Computed values

When Nb3Mo [No. 123] is calculated with WC, the electronic DOS in a window of about ±0.4 eV centered on the Fermi energy is 1.140 states/eV per atom.

We ran HISS on Pd4InGaAl4 [C2/m] (-2% uniaxial strain along [001]) and found that its electronic DOS in a window of about ±0.2 eV centered on the Fermi energy is 0.202 states/eV per atom, its elastic strain energy is 3.373 meV per atom and its uniaxial stress σ (positive in tension) is -3.308 GPa.